First-principles data

formula; space group; system; method; result
tetragonal ordered W0.5Mo0.5O3; P4cc; 2.5 GPa; PBEsol; volume 13 Å³ per atom
orthorhombic SrCa2Cu3O6; Cmmm; -; PBE; density of states within about 0.4 eV of the Fermi level 0.194 states/eV per atom